{"formula": "fluorinated β-Ga₂O₃(010) with 11.6 F/nm²", "case": "ligand transfer F* + TiCl4 → Cl* + TiFCl3, which hands Cl to a top Ga atom (originally bonded to 3 F and 2 O; already with 1 Cl in place of as many F), 1.37 nm² slab cell", "xc": "r²SCAN+rVV10", "remark": "the ligand ends on another atom; the surface is metastable, as it has a lower form", "Cl-Ga distance in the product between the atoms that were meant to bond [Å]": 3.50}